Calculated properties

FeCrVO7 in #9 | GGA-PBE | magnetic moment per atom 0.00 μ_B/atom
Ba4Al5 in P63/mmc | r²SCAN | volume per atom 32.2 Å³/atom